Computed values

| Compound | Space group | System | Method | Computed energy gap [eV] | observed |
|---|---|---|---|---|---|
| rock-salt zinc(II) oxide(001) slab | Fm-3m, #225 | thickness t = 4.3 Å | HSE06@PBE | 2.50 | bulk ZnO (P63mc): band gap 3.34 eV |